DFT results

Task: estimate the rev-vdW-DF2 result for a sheet of SnGeBi4Se8 [Cm] (2 layers) (remark: doubtful: the k-mesh, or the interpolation on it, may be too coarse).
Answer: vacuum work function 5.83 eV